Calculated properties

single Cl atom inserted into amorphous W36Si14N50, mean of the supercells, without zero-point correction
functional: RPBE on rescaled r2SCAN geometries
remark: not checked against measurements; a cell of the glass isn't fully settled; a site's energy may be too low, if the glass itself settled; a most stable site has a host atom moved to another place, and a lower one may have been missed; a learned potential made the glass
solution energy per atom at the most stable site relative to Cl2 gas: -0.50 eV